Simulation summary

The removal of one surface atom as Cu(g) on Br-adsorbed Cu(111) (θ = 1.5 Br/nm², initially adsorbate-free surface) (simulation cell with a 0.66 nm² cross-section parallel to the surface) was studied in rev-vdW-DF2//r2SCAN+rVV10 (remark: not checked against measurements; an upper bound), where its ΔE_removal at the most favorable site found, with any ligands drawn from the surface equals 4.16 eV.
The removal of one surface atom as AlH(g) on H-adsorbed Al(110) (θ = 13.3 H/nm², initially adsorbate-free surface) (simulation cell with a 0.90 nm² cross-section parallel to the surface) was studied in r2SCAN+rVV10 (remark: not checked against measurements; a rebuilt layer, which a real surface needn't reach; an upper bound), where its ΔE_removal at the most favorable site found, with any ligands drawn from the surface equals 3.40 eV.
The removal of one surface atom as SiCl(g) on Si0.5Ge0.5(100), with OH on each dimer's Si and H on its Ge, on alternate sides of the row, after replacing 1.6 OH per nm² by Cl (simulation cell with a 1.23 nm² cross-section parallel to the surface) was studied in HSE06//r2SCAN+rVV10 (remark: not checked against measurements; an upper bound; one random arrangement of the alloy), where its ΔE_removal at the most favorable site found, with any ligands drawn from the surface equals 5.93 eV.
Within RPBE//r2SCAN+rVV10, the removal of one surface atom as SiCl2(g) on initially clean Si(100)-p(2×2) with buckled dimers after adsorption of 5.1 HCl molecules per nm² (simulation cell with a 1.18 nm² cross-section parallel to the surface) (remark: not checked against measurements; a rebuilt layer, which a real surface needn't reach; an upper bound) is found to have a ΔE_removal at the most favorable site found, with any ligands drawn from the surface of 2.09 eV.
The removal of one surface atom as H2O(g) on hydroxylated monoclinic ZrO2 (-111) surface with 4.5 bridging OH/nm², after uptake of 0.8 HF/nm² (simulation cell with a 1.33 nm² cross-section parallel to the surface) was studied in HSE06//r2SCAN+rVV10 (remark: not checked against measurements; a rebuilt layer, which a real surface needn't reach; an upper bound), where its ΔE_removal at the most favorable site found, with any ligands drawn from the surface equals 0.99 eV.
Within rev-vdW-DF2//r2SCAN+rVV10, the removal of one surface atom as H2O(g) on hydroxylated m-HfO2(-111) (2.3 nm⁻² terminal OH, 2.3 nm⁻² bridging OH) with 6.1 nm⁻² adsorbed HCl (simulation cell with a 1.31 nm² cross-section parallel to the surface) (remark: not checked against measurements; an upper bound) is found to have a ΔE_removal at the most favorable site found, with any ligands drawn from the surface of 0.85 eV.
The removal of one surface atom as NH3(g) on structurally rearranged NH2- and NH-functionalized amorphous Si3N4 that has adsorbed 6.9 HCl molecules per square nanometer (simulation cell with a 1.16 nm² cross-section parallel to the surface) was studied in RPBE//r2SCAN+rVV10 (remark: not checked against measurements; a rebuilt layer, which a real surface needn't reach; an upper bound; one patch of a glass that a learned potential made), where its ΔE_removal at the most favorable site found, with any ligands drawn from the surface equals 1.02 eV.
Within HSE06//r2SCAN+rVV10, the removal of one surface atom as H2O(g) on hydroxylated low-quartz SiO2(0001) with 9.7 × 10^14 cm⁻² geminal silanols, after adsorbing 2.8 × 10^14 cm⁻² HF (simulation cell with a 1.44 nm² cross-section parallel to the surface) (remark: not checked against measurements; an upper bound) is found to have a ΔE_removal at the most favorable site found, with any ligands drawn from the surface of 0.47 eV.
The removal of one surface atom as ZnF2(g) on initially bare amorphous InGaZnO4, after replacing 7.7 O per nm² by 2 F each (1.16 nm² cell) was studied in r2SCAN+rVV10 (remark: not checked against measurements; a rebuilt layer, which a real surface needn't reach; an upper bound; one patch of a glass that a learned potential made), where its ΔE_removal at the most favorable site found, with any ligands drawn from the surface equals 3.87 eV.